DFT results

r2SCAN+D3(BJ)-ATM run on Y2ScAlO6 [C2/m] (remark: doubtful: the cell and its end members may not have kept one structure) finished: mixing energy relative to YScO3 and YAlO3 in the Imma structure = 16.75 meV/atom